DFT results

HSE06 run on Ba3SiS4O [R3m], at 1.5 GPa finished: cell parameter a = 9.177 Å, lattice parameter c = 10.03 Å, density = 3.980 g/cc, mean NN distance = 2.325 Å, distance from sulfur to the closest atom in its first coordination shell = 2.118 Å, longest S–X distance (X = first-shell neighbor) = 3.510 Å
rVV10 run on C10H10Au2Cl2N2O2 [P-1] finished: ΔHf = -0.22 eV/atom
MS2 run on AuCuSr2O4 [C2/m] finished: calculated bandgap energy = 1.54 eV
r2SCAN50 run on TeS2 [P-3m1] (remark: doubtful: it includes the strain energy of another functional's geometry) finished: ΔE (vs. P212121 phase) = 120.1 meV atom⁻¹
HSEsol run on HCl [Pnma], at 6 GPa finished: electron effective mass m* = 0.56 m_e
r²SCAN run on AlCu3Nb [Cmcm] finished: average volume per atom = 13.4 A^3/atom
r²SCAN run on Pd2Si [P63/mmc], at 15 GPa finished: calculated bandgap energy = 0.00 eV; vs expt.: Pd2Si (P-62m) at ambient pressure: band gap 0 eV (a metal, no gap)
GGA-PBEsol run on CuPt2Co3 [C2/m], -0.75% biaxial strain in the (001) plane finished: average volume per atom = 12.2 A^3/atom